Calculated properties

formula  space group  system  functional  remark  result
α-quartz silicon dioxide  P3_221  aluminum–hydrogen complex (Al_Si–H_i), M_tot = 0 μ_B at q = 0, M_tot = 1 μ_B at q = -1  HISS  one charge is never the lowest (negative U); one vibration describes it poorly; the carrier changes its orbital on the way; from an extrapolated curve; such barriers missed their lab check, and real ones can be far lower  classical electron-capture energy barrier from the crossing of the configuration-coordinate curves, initial charge 0 0.98 eV; Marcus barrier height for electron trapping at the defect with charge 0 0.84 eV
bixbyite indium(III) oxide  Ia-3  nitrogen–vacancy complex (N_O–V_O), spin state with total moment 0 μB for defect charge +3 and 1 μB for defect charge +2, metastable form of the defect at charge +2  HISS  one charge is never the lowest (negative U); the pair isn't bound at some charges; the host also self-traps holes; such barriers missed their lab check, and real ones can be far lower  classical hole capture barrier at charge +2 from the configuration coordinate diagram 1.48 eV
zinc(II) oxide  -  substitutional tellurium impurity at the oxygen site, spin state with total moment 0 μB for defect charge +4 and 1 μB for defect charge +3, metastable form of the defect at charge +3  HSE06 hybrid DFT  the same atoms are lower as another defect; a lower electronic state was found; one charge is never the lowest (negative U); an unsure charge correction; one vibration describes it poorly; from an extrapolated curve; such barriers missed their lab check, and real ones can be far lower  classical electron-capture energy barrier from the crossing of the configuration-coordinate curves, initial charge +4 0.47 eV
rutile titania  -  oxygen vacancy, M_tot = 0 μ_B at q = +2, M_tot = 1 μ_B at q = +1  DD-r2SCAN  depends on the cell's size; from an extrapolated curve; such barriers missed their lab check, and real ones can be far lower  classical electron-capture energy barrier from the crossing of the configuration-coordinate curves, initial charge +2 0.05 eV; Marcus barrier height for electron trapping at the defect with charge +2 0.05 eV
monoclinic HfO2  P21/c  Ti on Hf's site next to interstitial H, net spin 0 μB at charge +1 and 1 μB at charge 0, in a metastable form at charge +1  HSE06 hybrid DFT  the host also self-traps holes; such barriers missed their lab check, and real ones can be far lower  classical hole capture barrier at charge 0 from the configuration coordinate diagram 1.47 eV; Marcus-theory energy barrier to hole capture, initial charge 0 1.22 eV
gallium(III) nitride  -  beryllium–scandium complex (Be_Ga–Sc_Ga), M_tot = 1 μ_B at q = 0, M_tot = 0 μ_B at q = -1  DD-r2SCAN  such barriers missed their lab check, and real ones can be far lower  classical electron-capture energy barrier from the crossing of the configuration-coordinate curves, initial charge 0 1.68 eV
α-aluminum oxide  -  fluorine–vacancy complex (F_O–V_O), M_tot = 0 μ_B at q = -1, M_tot = 1 μ_B at q = -2  r2SCAN meta-GGA  a lower electronic state was found; the same atoms are lower as another defect; from an extrapolated curve; such barriers missed their lab check, and real ones can be far lower  classical electron-capture energy barrier from the crossing of the configuration-coordinate curves, initial charge -1 0.34 eV; Marcus barrier height for electron trapping at the defect with charge -1 0.34 eV
4H-silicon carbide  P6_3mc  oxygen–scandium complex (O_C–Sc_Si), at the h site of C and the k site of Si, spin moment 0 μB in charge state +1 and 1 μB in charge state 0  r2SCAN meta-GGA  such barriers missed their lab check, and real ones can be far lower  classical hole capture barrier at charge 0 from the configuration coordinate diagram 0.65 eV
tetragonal STO  I4/mcm  titanium vacancy, spin state with total moment 1 μB for defect charge -1 and 0 μB for defect charge -2, metastable form of the defect at charge -2  DD-r2SCAN  one charge is never the lowest (negative U); depends on the cell's size; may include a distortion of the host itself; from an extrapolated curve; such barriers missed their lab check, and real ones can be far lower  classical hole capture barrier at charge -2 from the configuration coordinate diagram 0.07 eV
baddeleyite (zirconium dioxide)  -  substitutional nitrogen impurity at the oxygen site, O site surrounded by 4 Zr atoms averaging 2.21 Å away, m_tot(q = 0) = 1 μB, m_tot(q = -1) = 0 μB, q = 0 not in its ground-state configuration  HSE06 hybrid DFT  one charge is never the lowest (negative U); such barriers missed their lab check, and real ones can be far lower  classical electron-capture energy barrier from the crossing of the configuration-coordinate curves, initial charge 0 1.37 eV; Marcus barrier height for electron trapping at the defect with charge 0 1.57 eV
IGZO  P2/m  gallium–vacancy complex (Ga_Zn–V_Zn), ordered cation arrangement, net magnetization 1 μB (q = +2), 0 μB (q = +1)  r2SCAN meta-GGA  one charge is never the lowest (negative U); from an extrapolated curve; such barriers missed their lab check, and real ones can be far lower  classical electron-capture energy barrier from the crossing of the configuration-coordinate curves, initial charge +2 0.03 eV; Marcus barrier height for electron trapping at the defect with charge +2 0.07 eV; classical hole capture barrier at charge +1 from the configuration coordinate diagram 0.24 eV; Marcus-theory energy barrier to hole capture, initial charge +1 0.25 eV
β-gallium(III) oxide  -  sulfur–vacancy complex (S_O–V_Ga), Ga site with 4 O neighbours at a mean 1.84 Å and O site with 3 Ga neighbours at a mean 1.87 Å, magnetic moment 0 μ_B at q = +1 and 1 μ_B at q = 0  DD-r2SCAN  one charge is never the lowest (negative U); the same atoms are lower as another defect; a lower electronic state was found; it has rearranged away from the named sites; the host also self-traps holes; such barriers missed their lab check, and real ones can be far lower  classical hole capture barrier at charge 0 from the configuration coordinate diagram 0.75 eV
bixbyite yttria  -  substitutional copper impurity at the yttrium site, Y sublattice position coordinated by 6 O atoms, mean separation 2.28 Å, total spin magnetization 1 μB (charge state -1), 0 μB (charge state -2)  r2SCAN meta-GGA  it has rearranged away from the named sites; the host also self-traps holes; from an extrapolated curve; such barriers missed their lab check, and real ones can be far lower  classical hole capture barrier at charge -2 from the configuration coordinate diagram 0.50 eV
hexagonal lanthana  P-3m1  substitutional antimony impurity at the lanthanum site, M_tot = 1 μ_B at q = +1, M_tot = 0 μ_B at q = 0  r2SCAN meta-GGA  one charge is never the lowest (negative U); the host also self-traps holes; from an extrapolated curve; such barriers missed their lab check, and real ones can be far lower  classical hole capture barrier at charge 0 from the configuration coordinate diagram 0.02 eV
HZO  Pc  nitrogen at an interstitial site, spin state with total moment 0 μB for defect charge +5 and 1 μB for defect charge +4, metastable form of the defect at charge +4  r2SCAN meta-GGA  a lower electronic state was found; one charge is never the lowest (negative U); an unsure charge correction; one vibration describes it poorly; one charge would lose its carrier to a band; a lower structure may be missing; the host also self-traps holes; such barriers missed their lab check, and real ones can be far lower  classical hole capture barrier at charge +4 from the configuration coordinate diagram 0.57 eV
β-silicon nitride  -  boron–carbon complex (B_Si–C_Si), M_tot = 1 μ_B at q = -2, M_tot = 0 μ_B at q = -3  r2SCAN meta-GGA  the pair isn't bound at some charges; one vibration describes it poorly; such barriers missed their lab check, and real ones can be far lower  classical electron-capture energy barrier from the crossing of the configuration-coordinate curves, initial charge -2 0.64 eV; Marcus barrier height for electron trapping at the defect with charge -2 0.22 eV; Marcus-theory energy barrier to hole capture, initial charge -3 0.50 eV